DFT results

Within DFT-PBEsol, F6 Ga1 V1 [R-3, rhombohedral] (+1.5% biaxial strain in the (0001) plane) (remark: without LO-TO splitting) is found to have a top zone-centre optical mode of 630 1/cm.
ordered In0.5Ga0.5S0.25Te0.75 [P3m1, trigonal] was studied in r2SCAN+D3(BJ) (remark: without LO-TO splitting), where its top zone-centre optical mode equals 287 1/cm.